{"compound": "bare (100) face of TiN", "system": "reaction SiMe3(NEt2) → C7H18NSi* + H* (by C-H scission, with the H going to the surface's N; SiMe3(NEt2) = (diethylamino)trimethylsilane), lateral cell area: 1.16 nm²", "method": "r2SCAN+rVV10", "Bader charge on the reacting Ti atom in the transition state [e]": 1.87, "Bader charge on the reacting N atom in the transition state [e]": -1.73, "Bader charge on the reacting C atom in the transition state [e]": -1.19, "Bader charge on the reacting H atom in the transition state [e]": 0.34}